Computed values

| crystal | system | functional | vertical displacement of GeCl at 163.48 fs [Å] | vertical displacement of GeCl at 211.18 fs [Å] |
|---|---|---|---|---|
| Si0.5Ge0.5(100)-(2×1), with one Cl on each dimer atom | recoil ejection of GeCl from the surface, kick along the outward normal to the group GeCl as a whole, which has 3 Ge-Si bonds to the surface and whose Ge lies 2.09 Å below the highest atom, 1.22 nm² cell at 0 K, one trajectory after a recoil of 7.903 eV | r²SCAN molecular dynamics | 3.51 | 4.01 |